Computed values

[r2SCAN meta-GGA] orthorhombic PdRb2F2Cl2 in Pmm2, neutral chlorine self-interstitial, 28-atom simulation cell, with respect to the elemental phases: E_form = 0.64 eV
[GGA-PBEsol] orthorhombic Pb7S5SeTe in Imm2, neutral antisite tellurium on the lead sublattice (site 7 of 7), 28-atom simulation cell, with respect to the elemental phases: E_form = 2.04 eV
[HSE06 hybrid DFT] trigonal HgCd3Te4 in P3m1, neutral vacancy on the cadmium sublattice (site 2 of 3), 32-atom simulation cell, with respect to the elemental phases (remark: doubtful: it includes the strain energy of another functional's geometry): E_form = 3.33 eV
[DFT-LDA] huntite-type Fe3LaB4O12, neutral vacancy on the iron sublattice, 40-atom simulation cell, with respect to the elemental phases (remark: not the ground state; doubtful: it includes the strain energy of another functional's geometry): E_form = 5.76 eV
[r2SCAN meta-GGA] monoclinic Sn2CaSrTe4 in P2/m, neutral antisite tin on the tellurium sublattice (next to 2 Ca, 3 Sn and 1 Sr), 32-atom simulation cell, with respect to the elemental phases: E_form = 2.81 eV
[SevenNet-0 (machine-learned potential)] orthorhombic Mo2TiWSe8 in Pmm2, neutral vacancy on the molybdenum sublattice (site 2 of 2), 24-atom simulation cell, with respect to the elemental phases (remark: doubtful: it includes the strain energy of another functional's geometry): E_form = 3.47 eV
[GGA-PBEsol] Sn2GeSi9 in P3m1, neutral Sn vacancy (next to 3 Ge and 1 Si), 48-atom cell, from the pure elements: E_form = 1.11 eV
[r2SCAN+D3(BJ)] orthorhombic AuKRbSb in Ama2, neutral antisite potassium on the gold sublattice, 32-atom simulation cell, with respect to the elemental phases: E_form = 0.85 eV
[SevenNet-l3i5 (machine-learned potential)] TiTaRu2 in Cmmm, neutral Ta vacancy (next to 8 Ru, 4 Ta and 2 Ti), 24-atom cell, from the pure elements: E_form = 1.43 eV
[PET-OMat-S (machine-learned potential)] monoclinic MnTe2S6 in C2/m, neutral antisite manganese on the tellurium sublattice, 27-atom simulation cell, with respect to the elemental phases (remark: doubtful: it includes the strain energy of another functional's geometry): E_form = -1.79 eV
[GGA-PBEsol] monoclinic MoZr2N3 in C2/m, neutral vacancy on the zirconium sublattice (site 1 of 2), 36-atom simulation cell, with respect to the elemental phases: E_form = 3.90 eV
[GGA-PBEsol] tetragonal CoFeLaB2 in I-4m2, neutral vacancy on the iron sublattice, 25-atom simulation cell, with respect to the elemental phases: E_form = 3.20 eV
[r2SCAN meta-GGA] triclinic Al3Ga2Zn2 in P-1, neutral vacancy on the gallium sublattice, 28-atom simulation cell, with respect to the elemental phases: E_form = 0.12 eV
[r2SCAN meta-GGA] cubic InAgCa2 in Fm-3m, neutral antisite indium on the silver sublattice, 32-atom simulation cell, with respect to the elemental phases: E_form = -0.66 eV
[PET-OMat-S (machine-learned potential)] monoclinic VTi3HfN5 in Cm, neutral vacancy on the titanium sublattice (site 3 of 3), 30-atom simulation cell, with respect to the elemental phases: E_form = 2.92 eV
[optB86b-vdW] Zn6S2SeTe3 in Cm, neutral Te vacancy (site 3 of 3), 36-atom cell, from the pure elements (remark: doubtful: it includes the strain energy of another functional's geometry): E_form = 2.51 eV
[GGA-PBEsol] YIn3N4 in Pm-3m, neutral In-on-Y antisite, 32-atom cell, from the pure elements: E_form = 3.51 eV
[HSE06 hybrid DFT] orthorhombic YSO in Cmce, neutral vacancy on the sulfur sublattice, 36-atom simulation cell, with respect to the elemental phases: E_form = 0.10 eV
[r2SCAN+rVV10] triclinic Cu3Pt5 in P1, neutral vacancy on the platinum sublattice (site 1 of 5), Cu-rich limit, 24-atom supercell: E_form = 1.38 eV
[GGA-PBEsol] tetragonal Rh2PtS4 in I4_1/amd, neutral vacancy on the sulfur sublattice, 28-atom simulation cell, with respect to the elemental phases: E_form = 2.60 eV
[HSE06 hybrid DFT] rhombohedral NbZr4CN4 in R-3m, neutral antisite niobium on the zirconium sublattice (next to 3 C and 3 N), 30-atom simulation cell, with respect to the elemental phases (remark: doubtful: it includes the strain energy of another functional's geometry): E_form = 1.21 eV
[GGA-PBEsol] orthorhombic In5Ag3 in Pmm2, neutral vacancy on the indium sublattice (site 3 of 5), In-rich limit, 32-atom supercell: E_form = 0.32 eV
[r2SCAN meta-GGA] rhombohedral AlIn3Zn2O8 in R-3m, neutral antisite aluminum on the zinc sublattice, 28-atom simulation cell, with respect to the elemental phases: E_form = -1.54 eV
[r2SCAN+SOC] trigonal NbZr2Hf2S10 in P-3m1, neutral vacancy on the hafnium sublattice, 45-atom simulation cell, with respect to the elemental phases (remark: doubtful: it includes the strain energy of another functional's geometry): E_form = 7.71 eV